compound  symmetry  system  theory  remark  surface energy [J/m²]
zirconium tantalum carbide (Zr2TaC3)  P-3m1  (10-10) facet, film 5.6 angstroms in thickness  DFT (r2SCAN)  -  3.42
Fe-Pd compound FePd  R-3m  (11-20) facet, film 5.4 angstroms in thickness  DFT (r2SCAN)  doubtful: it includes the strain energy of another functional's geometry  1.77
manganese tin germanide (MnSnGe)  P4/nmm  (100) facet, film 4.3 angstroms in thickness  DFT-PBE  not the ground state  0.73
magnesium nickel telluride (MgNiTe4)  P2_1/c  (001) facet, film 6.7 angstroms in thickness  PET-OMat-S (machine-learned potential)  -  0.15
barium copper sulfide (BaCu2S2)  I4/mmm  (100) facet, film 5.8 angstroms in thickness  DFT-PBE  doubtful: it includes the strain energy of another functional's geometry  0.73
Fe-Ni compound FeNi2  I4/mmm  (110) facet, film 7.1 angstroms in thickness  SevenNet-l3i5 (machine-learned potential)  -  2.03
In4AlP4As  R3m  (11-20) surface, 6.2 Å film  PET-OMAD-S (machine-learned potential)  -  0.71
TaGeSi (0001) surface  P3_212  film 8.9 angstroms in thickness  DFT-PBE  doubtful: it includes the strain energy of another functional's geometry  2.01
FeB-type TiSi (100) surface  Pnma  film 12.8 angstroms in thickness  rev-vdW-DF2  doubtful: it includes the strain energy of another functional's geometry  2.70
Cu-Bi compound CuBi  P6_3/mmc  (10-10) facet, film 11.3 angstroms in thickness  PBE+D3(BJ)  doubtful: it includes the strain energy of another functional's geometry  1.01
Lu-Al compound LuAl3  P6_3/mmc  (0001) facet, film 9.2 angstroms in thickness  DFT-PBEsol  -  1.38
CoNi2Si6  P-3m1  (10-10) surface, 9.9 Å film  MACE-MPA-0 (machine-learned potential)  -  1.43
fluorite CdF2 (111) surface  -  film 9.5 angstroms in thickness  revPBE+D3(BJ)  doubtful: it includes the strain energy of another functional's geometry  0.51
Ni-Ti compound NiTi2  Fm-3m  (111) facet, film 16.9 angstroms in thickness  DFT-PBEsol  doubtful: it includes the strain energy of another functional's geometry  1.63
Fe-Co-Ni compound Fe5CoNi2  Cmm2  (010) facet, film 9.6 angstroms in thickness  MACE-MPA-0 (machine-learned potential)  -  2.32
magnesium zinc oxide (MgZn3O4)  Cm  (010) facet, film 6.5 angstroms in thickness  RPBE+D3+U  doubtful: it includes the strain energy of another functional's geometry  1.38